Computed values

amorphous SiBCN with 8% H (modelled as Si28B24N54C8H10), reaction B-N + HF → B-F + H-N of one molecule with one B-N bond, at one 1.51 Å bond picked as typical, with the attacked B bonded to 2 N and 1 C, and the leaving N to 1 B and 2 Si at angles of 124° and 140° to the bond, with the molecule beside it, before it reacts
functional: r²SCAN+rVV10
remark: the glass is a bond-switching model
distance from the attacked B to the leaving N: 1.53 Å
distance from the attacked B to the molecule's F: 2.02 Å
distance from the molecule's F to the transferred H: 0.97 Å
distance from the leaving N to the transferred H: 2.39 Å